tetragonal magnesium germanium phosphide (MgGeP2) (#122); r²SCAN+rVV10; ρ 3.02 g/cm^3; E_hull (compound itself excluded from the hull) 12 meV atom⁻¹; cohesive energy 3.64 eV/atom; vs experimental value: MgGeP2 (sphalerite, F-43m): density 2.92 g/cm³ (298 K, X-ray)